Simulation summary

| formula | system | functional | remark | Φn(P away from electrode) − Φn(P toward electrode) [eV] |
|---|---|---|---|---|
| polar Pca2_1 Hf0.5Zr0.5O2(001) slab between the (110) faces of two molybdenum electrodes shorted together | 8 cation planes thick, ordered alloy, bcc Mo strained to fit the film, abrupt single-domain model, polarization counted from cubic fluorite, with Ti in place of the metal of the electrode's first plane at its top interface, at the top electrode | PBEsol on r2SCAN+rVV10 geometries | the same calculation in r2SCAN+rVV10 missed its lab check; a band edge is near the Fermi level in r2SCAN+rVV10, so carriers may spill into the film; electrons in the film probably pin an interface's barrier; includes any change in the interface's bonding | 0.63 |